formula; space group; system; theory; remark; specific surface energy [J m⁻²]
La3Co3Sb(0001) slab; #176; 6.4 Å slab; GGA-PBEsol; -; 1.1
Ca5ZnIn4(110) slab; #123; 8.0 Å slab; GGA-PBEsol; doubtful: the cells may differ in a second way, such as a distortion that only some of them made, so their differences needn't come from the stated change; 0.8
MgZn2(001) slab; #15; 12.1 Å slab; GGA-PBEsol; -; 0.6
Ho2PdZn(110) slab; #123; 5.0 Å slab; GGA-PBEsol; -; 1.0
Cs3ReO4; I-42m; (100) surface, 16.8 Å film; MS-B86bl; doubtful: it includes the strain energy of another functional's geometry; 0.2
AuAlS2(101) slab; #84; 4.2 Å slab; GGA-PBEsol; -; 0.4
Zr2CSi(100) slab; #31; 4.8 Å slab; TM; doubtful: it includes the strain energy of another functional's geometry; 2.2
VRh8(110) slab; #139; 11.3 Å slab; r²SCAN; -; 2.5
Y2PTe(11-20) slab; #194; 4.1 Å slab; r²SCAN; -; 1.0
V5MnFe4(101) slab; #123; 11.1 Å slab; MACE-MPA-0 (machine-learned potential); -; 3.1
AgHS(110) slab; #40; 10.8 Å slab; PBEsol+D3(BJ); doubtful: it includes the strain energy of another functional's geometry; 0.3
Ru3Ir(100) slab; #59; 4.3 Å slab; r²SCAN; -; 2.7